crystal & symmetry & functional & free-carrier plasma frequency [eV] & v$_F$,rms [×10⁵ m/s] & product of resistivity and mean free path [×10⁻¹⁶ Ω m²] & minimum plasma frequency [eV] & maximum plasma energy ħω_p [eV] & ρλ product along the best axis [×10⁻¹⁶ Ω m²] \\
\hline
YNiIr$_2$Al$_4$ & R$\bar{3}$m & r2SCAN meta-GGA & 4.56 & 5.01 & 14.4 & 2.91 & 5.19 & 12.2 \\